Computed values

| Formula | Symmetry | Case | measured | Method | Remark | Result |
|---|---|---|---|---|---|---|
| BiSb3Te6 | Cm | 2D form, layer number N = 1 | - | DFT-LDA | - | electron affinity (EA) 4.28 eV |
| Pt3Se4S2 | - | sheet | - | revPBE | - | ionisation energy 5.71 eV |
| beta-GaSe | P63/mmc | 2D form, number of layers: 3 | GaSe (phase not stated): electron affinity = 3.35 eV | PBE+D3 | - | electron affinity (EA) 3.87 eV |
| ScInGa2B4N8 | C2 | - | - | GGA-PBE | - | electron effective mass m* 0.52 m₀ |
| (11-20)-oriented GaAl4P5 surface | R3m | film thickness 5.8 Å | - | HSE | - | computed energy band gap 1.14 eV |
| CoFe | Cmmm | (100) surface, 5.6 Å film | - | GGA-PBEsol | - | nearest-neighbor distance averaged over all atoms 2.337 Å; slab thickness d between the centres of the outermost atoms 4.141 Å; shortest nearest-neighbor distance 2.326 Å |
| ScVGe4 | F222 | - | - | GGA-PBE | - | D(E) averaged from about 0.2 eV below to about 0.2 eV above EF 0.448 states/eV per atom |
| Sn3SiO8 | P2 | - | - | PBE+D3 | doubtful: it includes the strain energy of another functional's geometry | heat of formation -1.71 eV/atom |
| Mg2VBr6 | P-31m | Mn substitutional on Mg (Mn(Mg)), on 1 of 6 sublattice sites | - | GGA-PBEsol | - | lattice parameter a 6.542 Å; cell parameter along the c axis 5.930 Å; average bond length at the dopant site (6 nearest neighbors) 2.637 Å; change in cell volume per atom -0.154 % |
| Cd2SbPS6 | Cm | 2D form, layer number N = 1 | - | PET-MAD-S 1.6+D3(BJ) (machine-learned potential) | - | heat of formation -0.42 eV/atom |
| NbSiC2 | P63mc | Ta substituting for Nb (site 2 of 2), 25% Ta | - | GGA-PBEsol | - | lattice parameter a 3.195 Å; cell parameter along the c axis 22.02 Å; average bond length at the dopant site (4 nearest neighbors) 2.078 Å; change in cell volume per atom 0.032 % |
| (001)-oriented rock salt NaBr surface | - | film thickness 8.9 Å | - | PBE+D3 | - | ionisation energy 6.36 eV |
| Ni2Al5 | P63/mmc | neutral Al vacancy (V(Al)) (next to 6 Al and 6 Ni), periodic cell with 28 atoms | - | GGA-PBEsol | - | D(E) averaged from about 0.4 eV below to about 0.4 eV above EF 0.355 states/eV per atom |
| (001)-oriented InGaS3 surface | C2/m | film thickness 14.0 Å | - | GGA-PBEsol | - | vacuum work function 5.64 eV |
| SnGe | F-43m | (110) surface, 11.0 Å film, hydrogen-capped | - | rev-vdW-DF2 | - | ionisation energy 4.62 eV |
| Ga3Al2P5 | Cm | (010) surface, 7.7 Å film | - | GGA-PBE | - | electron affinity (EA) 4.26 eV |
| Hf2ZrNb2S10 | Cm | - | - | r2SCAN+D3(BJ) | - | atomic volume 21.1 Å³/atom |
| cubic Cs3AlF6 | - | - | - | GGA-PBEsol | - | heat of formation -3.16 eV/atom |
| NbMo2S3Se3 | Cm | 2D form, layer number N = 1 | - | PBE+D3(BJ) | - | D(E) averaged from about 0.2 eV below to about 0.2 eV above EF 0.463 states/eV per atom |
| Mo2SeS3 | Cm | 2D form, layer number N = 1 | - | PBE+D3(BJ) | - | cleavage energy 0.52 J/m2 |
| (10-10)-oriented WZ InP surface | - | film thickness 3.6 Å | InP (F-43m): electron affinity = 4.4 eV (approximate value) | HSE06@PBE | - | electron affinity (EA) 3.41 eV |
| AlOCl | Pmmn | 2D form, number of layers: 2 | - | HSE06@PBE | - | ionisation energy 8.87 eV |
| WS2 | - | neutral W vacancy (V(W)) in a sheet, periodic cell with 36 atoms | - | GGA-PBEsol | - | ionisation energy 5.63 eV |
| (110)-oriented ZrTiN2 surface | P4/mmm | film thickness 6.7 Å | - | GGA-PBE | - | nearest-neighbor distance averaged over all atoms 2.153 Å; slab thickness d between the centres of the outermost atoms 4.641 Å; shortest nearest-neighbor distance 2.011 Å |
| TaWS4 | C2/m | 2D form, layer number N = 1 | - | PBE+D3(BJ) | - | cleavage energy 0.58 J/m2 |
| GeSi3 | C2 | neutral Si antisite on the Ge site (Si(Ge)), 24-site supercell, μ_Si at the Si-rich limit | - | SevenNet-l3i5 (machine-learned potential) | - | formation energy E_f 0.40 eV |
| AuBe5-type LuCu5 | - | neutral Cu vacancy (V(Cu)) (16-fold site), 24-site supercell, μ_Lu at the Lu-rich limit | - | r²SCAN | - | formation energy E_f 0.96 eV |
| MoSSe | P3m1 | - | - | PET-OMat-S+D3(BJ) (machine-learned potential) | - | atomic volume 18.5 Å³/atom |
| (10-10)-oriented CsMgCl3 surface | P63/mmc | film thickness 12.5 Å | - | GGA-PBEsol | - | nearest-neighbor distance averaged over all atoms 2.687 Å; slab thickness d between the centres of the outermost atoms 10.19 Å; shortest nearest-neighbor distance 2.464 Å |
| L12 YIn3 | - | - | - | r²SCAN | doubtful | average electron speed at the Fermi level 6.802 10⁵ m/s |
| MoSeTe | - | 2D form | - | PBE+SOC | doubtful | ionisation energy 4.67 eV |
| (001)-oriented HfTiO4 surface | P21 | film thickness 15.2 Å | - | LDA+U | - | ionisation energy 4.39 eV |